First-principles data

r²SCAN0 gives CaTi2O5 (C2) a cell volume per atom of 11.7 Å^3/atom.
r2SCAN gives Au2CuInPd (No. 156) (remark: doubtful: this method may have relaxed the cell to another structure than the given one) a lowest optical phonon frequency at Γ (imaginary shown as negative) of 53.24 cm⁻¹.